DFT results

r2SCAN+rVV10 with independent particles and HSE06's gap, at long wavelengths run on CCuLiO3 [Cmcm] finished: independent-particle birefringence Δn in the long-wavelength limit = 0.233, index of refraction n(λ → ∞) at the independent-particle level = 1.87